DFT results

Formula  System  Method  Remark  Mixing enthalpy ΔH_mix with respect to Hf3Se5Te and Hf3S5Te in the same 2D structure [meV/atom]
Hf3SSe4Te  two-dimensional (2D) nanosheet  LDA  doubtful: it includes the strain energy of another functional's geometry  -0.261